According to r²SCAN, Bi incorporated on the Se sublattice in Br1 Co1 Se1 in P-1 (sublattice concentration 1/12) has a net μ_spin per cell of 1 μ_B and a maximum spin magnetic moment on a single atom of 0.603 μ_B.

According to AM05, a neutral vacant Sn site (8-fold site) in Cd2 Cs1 Rb3 Sn2 in Pm (32-atom simulation cell) (remark: doubtful) has a net μ_spin per cell of 0.461 μ_B and a maximum spin magnetic moment on a single atom of 0.021 μ_B.

At the optPBE-vdW level, a neutral Ca-on-La antisite defect in Ca2 Fe1 La1 O6 in R-3 (40-atom simulation cell) (remark: not the ground state) shows a net μ_spin per cell of 13 μ_B and a maximum spin magnetic moment on a single atom of 2.331 μ_B.

According to LDA+U, a neutral Mn-on-Fe antisite in Mn2FeTaO6 in R3 (40-atom cell) has a net μ_spin per cell of 21 μ_B and a maximum spin magnetic moment on a single atom of 4.560 μ_B.

According to r2SCAN+rVV10, a neutral vacant H site in a sheet of Br1 H1 I1 Y1 (36-atom simulation cell) has a net μ_spin per cell of 1 μ_B.

At the GGA-PBEsol level, a neutral vacant Al site (next to 1 As and 3 Sb) in Al4 As1 P2 Sb1 in P3m1 (72-atom simulation cell) (remark: doubtful) shows a net μ_spin per cell of 0.486 μ_B and a maximum spin magnetic moment on a single atom of 0.033 μ_B.

At the r²SCAN level, a neutral native O interstitial in cubic Co3O4 (28-atom simulation cell) shows a net μ_spin per cell of 2 μ_B and a maximum spin magnetic moment on a single atom of 2.461 μ_B.

At the WC level, Rb substituting for Sr (10-fold site) in Sr3TiO5 in I4/mcm (1 in 12) shows a net μ_spin per cell of 1 μ_B and a maximum spin magnetic moment on a single atom of 0.265 μ_B.

According to GGA-PBEsol, V substituting for Zr in ZrGeO4 in I41/a (1 in 8) has a net μ_spin per cell of 1 μ_B and a maximum spin magnetic moment on a single atom of 0.908 μ_B.

According to PBEsol+SOC, vanadium incorporated on the Al sublattice in zincblende AlP (sublattice concentration 1/27) has a net μ_spin per cell of 1.999 μ_B, a maximum spin magnetic moment on a single atom of 1.776 μ_B and a maximum absolute site-resolved orbital moment m_orb of 0.038 μ_B.

At the WC level, a neutral Si vacancy in ZnSiO3 in Pnma (40-atom cell) (remark: doubtful: the moment doesn't fit the electron count, so bands are partly filled on this k-mesh) shows a net μ_spin per cell of 2.476 μ_B and a maximum spin magnetic moment on a single atom of 0.175 μ_B.

At the HSE level, Bi incorporated on the Ti sublattice in Mn1 Te4 Ti1 in P-3m1 (sublattice concentration 1/4) shows a net μ_spin per cell of 12.3 μ_B and a maximum spin magnetic moment on a single atom of 4.074 μ_B.

At the GGA-PBEsol level, Co substituting for Bi in tetragonal zircon BiVO4 in I41/amd (1 in 8) shows a net μ_spin per cell of 4 μ_B and a maximum spin magnetic moment on a single atom of 2.824 μ_B.

At the r²SCAN level, a neutral Ba vacancy in BaNpP2O8 in C2/c (48-atom cell) shows a net μ_spin per cell of 10 μ_B and a maximum spin magnetic moment on a single atom of 2.701 μ_B.

At the LDA+U level, a neutral F vacancy in LiSrCuF6 in P312 (27-atom cell) shows a net μ_spin per cell of 5 μ_B and a maximum spin magnetic moment on a single atom of 1.171 μ_B.

According to GGA-PBEsol, Bi incorporated on the Sn sublattice in La2 O5 Sn1 in Pbam (sublattice concentration 1/4) (remark: doubtful) has a net μ_spin per cell of 0.497 μ_B and a maximum spin magnetic moment on a single atom of 0.068 μ_B.

At the HISS level, Pb incorporated on the Ga sublattice in Ag1 F6 Fr2 Ga1 in Fm-3m (sublattice concentration 1/4) (remark: doubtful) shows a net μ_spin per cell of 1 μ_B.

At the BLYP level, P incorporated on the Si sublattice (site 2 of 5) in C7 Si5 Ti2 in R3m (20% P-doped) (remark: doubtful: the moment doesn't fit the electron count, so bands are partly filled on this k-mesh) shows a net μ_spin per cell of 0.705 μ_B and a maximum spin magnetic moment on a single atom of 0.404 μ_B.

At the TASK level, Te incorporated on the I sublattice (next to 5 Na and 1 Tl) in I4 Na3 Tl1 in Cmmm (12.5% Te-doped) shows a net μ_spin per cell of 0.998 μ_B and a maximum spin magnetic moment on a single atom of 0.365 μ_B.

According to GGA-PBEsol, Cr substituting for Bi (6-fold site) in BiO2 in P-1 (1 in 12) has a net μ_spin per cell of 1 μ_B and a maximum spin magnetic moment on a single atom of 0.686 μ_B.

According to DFT-LDA, vanadium incorporated on the Sb sublattice (3-fold site) in stibnite (Sb2S3) (6.25% V-doped) has a net μ_spin per cell of 2 μ_B and a maximum spin magnetic moment on a single atom of 1.985 μ_B.

At the DFT-LDA level, Re incorporated on the Sn sublattice in orthorhombic Cd2SnO4 (sublattice concentration 1/4) (remark: doubtful: the moment doesn't fit the electron count, so bands are partly filled on this k-mesh) shows a net μ_spin per cell of 2.604 μ_B and a maximum spin magnetic moment on a single atom of 2.007 μ_B.

At the r2SCAN+rVV10 level, Sn incorporated on the Se sublattice in hexagonal ZnSe (sublattice concentration 1/18) shows a net μ_spin per cell of 2 μ_B and a maximum spin magnetic moment on a single atom of 0.357 μ_B.

At the r2SCAN+D3(BJ)-ATM level, a neutral Cl vacancy in Rb2GeCl4Br2 in I4/mmm (36-atom cell) shows a net μ_spin per cell of 0.999 μ_B and a maximum spin magnetic moment on a single atom of 0.228 μ_B.